Simulation summary

Q: What does r2SCAN+U give for Y3Fe4GaO12 (I-42d)?
A: The mean electron mass is 1.80 electron masses.

Task: estimate the r2SCAN+rVV10 result for Tl2HfSe3 (P21/m).
Answer: mean electron mass 0.78 electron masses

Q: What does r2SCAN+rVV10 give for Cs2Ag2NpTe4 (C2/m)?
A: The mean electron mass is 3.70 electron masses.

Task: estimate the r2SCAN+U result for BaFe4O7 (P63/m).
Answer: mean electron mass 4.80 electron masses

Task: estimate the r2SCAN+rVV10 result for PtSn3S8 (R-3m).
Answer: mean electron mass 0.49 electron masses

Task: estimate the r²SCAN result for CuHgF4 (I4/mcm).
Answer: mean electron mass 0.47 electron masses

Q: What does r2SCAN+rVV10 give for C10H20CuN2O6 (P21/c)?
A: The mean electron mass is 47.00 electron masses.

Q: What does r2SCAN+rVV10 give for Ta2Se9 (P-1)?
A: The mean electron mass is 1.40 electron masses.

Task: estimate the r2SCAN+rVV10 result for Cs3SrSn2Cl9 (P-3m1).
Answer: mean electron mass 0.68 electron masses

Q: What does r2SCAN+U give for MgFe2O4 (Cmcm)?
A: The mean electron mass is 2.80 electron masses.

Q: What does r²SCAN give for Sr3MgH8 (P63mc)?
A: The mean electron mass is 0.68 electron masses.

Task: estimate the r²SCAN result for SrSiO3 (P-1).
Answer: mean electron mass 0.49 electron masses